- ZnSc$_2$Se$_4$ (space group Pnma): r2SCAN, of the electrons alone, at long wavelengths refractive index 2.838, Δn 0.002